According to DFT-PBEsol, Ti4GaSi (I422, No. 97) has a bulk modulus of 136 GPa.
According to MACE-MPA-0 (machine-learned potential), IrNiCuAl3 (P4mm, No. 99) has a bulk modulus of 179 GPa.
At the DFT-PBEsol level, CaSbN (P2_1/m, No. 11) shows a bulk modulus of 58 GPa.
According to SevenNet-0 (machine-learned potential), CaY2F8 (C2/m, No. 12) has a bulk modulus of 60 GPa.